DFT results

crystal, symmetry, method, r2SCAN gap without the coupling [eV]
LuAgO₂, P6₃/mmc, DFT-r2SCAN, 2.53
Rb₃K₂AuBi₂, R3̄m, DFT-r2SCAN, 0.83